Calculated properties

Calculations on HfO2 in space group Pca2₁ (No. 29) ((111) film, ε_xx = ε_yy = +2%) with r2SCAN+rVV10 yield an average Born effective charge of Hf of 5.20 e and an average Born effective charge of O of -2.60 e.

With r2SCAN+rVV10, we obtain for monoclinic P21/c Hf0.5Zr0.5O2 (coherent with the (011) plane of the polar phase at -2% biaxial strain, in its own most stable orientation, one SQS supercell (Hf16Zr16O64)) an average Born effective charge of Hf of 5.21 e, an average Born effective charge of Zr of 5.28 e and an average Born effective charge of O of -2.62 e.